DFT results

Calculations on a neutral Sb-on-In antisite in In2GaAl3Sb6 [P-4m2] (24-atom cell) with HLE16 yield a calculated highest occupied to lowest unoccupied eigenvalue gap of 0.077 eV.
Calculations on a Bi-for-Ta substitution (site 3 of 3) in Ta₃Nb₂V₂N₇ (tantalum niobium vanadium nitride) [P3m1] (16.7% Bi doping) with WC yield a calculated highest occupied to lowest unoccupied eigenvalue gap of 0.000 eV.
With HSE06, we obtain for an In-for-Cd substitution in CsKCd₂Sb₂ (cesium potassium cadmium antimonide) [P3̄m1] (site fraction 1/8) (remark: doubtful: a missing or small moment may come from starting with too little spin, or none) a calculated highest occupied to lowest unoccupied eigenvalue gap of 0.000 eV, a net spin magnetization integrated over the cell of 0.000 μB and a largest single-site spin moment (m_max) of 0.000 μB.
Calculations on a N-for-O substitution (next to 3 Sn) in Mn₂Sn₃O₈ (manganese tin oxide) [C2/m] (site fraction 1/16) with HSE06 yield a calculated highest occupied to lowest unoccupied eigenvalue gap of 0.797 eV, a net spin magnetization integrated over the cell of 19 μB and a largest single-site spin moment (m_max) of 4.338 μB.
Calculations on TiGa₆AlAs₈ (titanium gallium aluminum arsenide) [P1] (mid pair) with PBEsol (remark: doubtful: the moment doesn't fit the electron count, so bands are partly filled on this k-mesh) yield a calculated highest occupied to lowest unoccupied eigenvalue gap of 0.000 eV.
Calculations on a neutral vacant Si site (site 2 of 3) in SnGe₈Si₃ [Pmm2] (cell size N_atoms = 24) with HSE06 yield a calculated highest occupied to lowest unoccupied eigenvalue gap of 0.000 eV.
With PBEsol, we obtain for a S-for-As substitution (site 4 of 4) in In₃GaAs₄ (indium gallium arsenide) [Pm] (site fraction 1/16) a calculated highest occupied to lowest unoccupied eigenvalue gap of 0.000 eV.
Calculations on Cd₃Hg₃SeTe₅ [P1] with SCAN+rVV10 yield a calculated highest occupied to lowest unoccupied eigenvalue gap of 0.000 eV.
Calculations on neutral antisite Ni on the vanadium sublattice in NiV₂F₁₂ (nickel vanadium fluoride) [P1̄] (cell size N_atoms = 45) with DD-r2SCANH yield a calculated highest occupied to lowest unoccupied eigenvalue gap of 1.855 eV, a net spin magnetization integrated over the cell of 7 μB and a largest single-site spin moment (m_max) of 2.426 μB.
With r²SCAN, we obtain for In₂Ga₄P₃Sb₃ [P3m1] a calculated highest occupied to lowest unoccupied eigenvalue gap of 0.000 eV.
With r2SCANh, we obtain for an Ag-for-Hg substitution in Mg₃HgZn₂Te₆ (magnesium mercury zinc telluride) [P3m1] (site fraction 1/4) a calculated highest occupied to lowest unoccupied eigenvalue gap of 0.000 eV.
With HSE06, we obtain for V substituting for Si in Zn2SiO4 [I-42d] (1 in 4) a calculated highest occupied to lowest unoccupied eigenvalue gap of 2.463 eV, a net spin magnetization integrated over the cell of 1 μB and a largest single-site spin moment (m_max) of 0.801 μB.
Calculations on a neutral vacant Bi site in Sr₂AlBiO₆ (strontium aluminum bismuth oxide) [P2₁/c] (cell size N_atoms = 40) with HSE06 yield a calculated highest occupied to lowest unoccupied eigenvalue gap of 0.489 eV and a largest single-site spin moment (m_max) of 0.732 μB.
With HISS, we obtain for a Cl-for-F substitution (site 2 of 6) in BaRh₂F₁₂ (barium rhodium fluoride) [P1̄] (site fraction 1/24) a calculated highest occupied to lowest unoccupied eigenvalue gap of 1.825 eV, a net spin magnetization integrated over the cell of 8 μB and a largest single-site spin moment (m_max) of 1.235 μB.
With HSE06, we obtain for a neutral Al-on-As antisite in Al4P2AsSb [I-4] (40-atom cell) a calculated highest occupied to lowest unoccupied eigenvalue gap of 0.616 eV.
With MS-PBEl, we obtain for InGa₇As₂Sb₆ [P1] a calculated highest occupied to lowest unoccupied eigenvalue gap of 0.000 eV.